Calculated properties

MnSn2SbSe5 (Cmc2_1), 121Sb Mössbauer parameters; r2SCAN+rVV10; δIS (Sb, rel. to InSb): -6.05 mm/s; Sb quadrupole coupling constant: 3.58 mm/s; antimony electric field gradient (Vzz): -8.17 ×10²¹ V/m²; Sb-site field-gradient asymmetry parameter: 0.14
AcH2I (P-3m1); r2SCAN+rVV10; energy spacing of the two uppermost valence bands: 0.33 eV
(H3O)Al(H5O2)F5·2H2O (Pc); r2SCAN+rVV10; me* (3° from [001]): 0.53 m₀; me* along b: 0.54 m₀; CB effective mass me* at 3° from the a* direction: 0.55 m₀
Mo5Mn (Cmmm); r2SCAN; real relative permittivity (n² − k²) at 633 nm: -6.1; absorptive part ε2 of the complex permittivity for 633 nm light: 32
C18H16FNO (P21); r2SCAN+rVV10; volume per atom: 9.1 Å^3/atom
YCuAuGe2 (I-4m2); r2SCAN; interband ε2 at 0.5 eV: 3.2; interband ε2 at 0.75 eV: 42; interband ε2 at 1 eV: 46; interband ε2 at 1.25 eV: 33; interband ε2 at 1.5 eV: 25; interband ε2 at 2 eV: 14
Zr6Sb2N (C2/m); r2SCAN; N 2p electron count per atom (filled states): 4.1; nitrogen 2p band centre (filled states only, Fermi level at zero): -4.86 eV
La2Rh4AuSb3 (P-4m2); r2SCAN; unscreened Drude plasma frequency ħω_p: 3.10 eV; lowest principal unscreened plasma frequency: 2.18 eV; lowest volume plasmon energy Ep: 13.41 eV; fraction of incident sunlight absorbed by an opaque specimen: 47 %; fraction of daylight transmitted by a 10-nm-thick film: 27 %; spectral width of the indefinite-permittivity range: 0.00 eV
TiWP (P-62m); r2SCAN; absorption cross section per particle volume (C_abs/V) for a small sphere immersed in water, 400 to 700 nm: 9.0 μm²/μm³; absorption cross section per particle volume (C_abs/V) for a small sphere immersed in water, 700 to 1350 nm: 3.6 μm²/μm³
MnCo4Ni8 (C2/m); r2SCAN; formation energy per atom: -0.02 eV per atom
Ti6NiSn2 (P-62m); r2SCAN; elastic stiffness C11: 193 GPa; elastic stiffness C12: 83.8 GPa; elastic stiffness C13: 89.3 GPa; elastic stiffness C33: 152 GPa; elastic stiffness C44: 77.9 GPa
Li2Cr2PaO7 (Cm); HSE06; largest absolute integrated magnetization in any Cr atomic sphere: 2.37 μ_B
Y2ScPd2 (P4/mbm); r2SCAN; interband ε2 at 0.5 eV: 89; interband ε2 at 0.75 eV: 50; interband ε2 at 1 eV: 36; interband ε2 at 1.25 eV: 27; interband ε2 at 1.5 eV: 24; interband ε2 at 2 eV: 16
Tl2CuSbS4 (I-4); r2SCAN+rVV10; m*_DOS (electrons): 0.90 m₀; effective density of states for electrons at T = 300 K: 2.1e+19 cm^-3; splitting between the lowest and second-lowest conduction bands: 1.39 eV; mh: 0.90 m₀; valence-band density-of-states effective mass: 1.3 m₀; hole effective density of states (Nv) at 300 K: 3.8e+19 cm^-3
Ba6Pt2IBr3 (C2/m); r2SCAN+rVV10; iodine electric field gradient (Vzz): 3.59 ×10²¹ V/m²; I-site field-gradient asymmetry parameter: 0.30; abs(CQ) for I: 59.7 MHz; highest-frequency I NQR line: 17.6 MHz
herbertsmithite (Cu3Zn(OH)6Cl2); r2SCAN; electron effective mass m*: 17.00 m₀